DFT results

SrZrO3 (space group P63/mmc, #194)
functional: r2SCAN meta-GGA
mean electron mass: 0.66 electron masses

ordered WS1.5Te0.5 (space group Imm2, #44)
functional: PBE+D3(BJ)
mean electron mass: 0.44 electron masses